Computed values

Crystal	Symmetry	Case	Method	Quadrupole coupling constant C_Q(²⁷Al) [MHz]	Spin-up minus spin-down electron count in the atom's Voronoi cell [electrons]
wurtzite AlN	P63mc	B on Al's site next to Be on Al's site, charge 0, spin 1/2, about C1 symmetry, nucleus: Al with 4 N at 1.88 to 1.93 Å, 4.3 Å from the atom with the most spin	r²SCAN on HSE06 geometries	2.33	0.011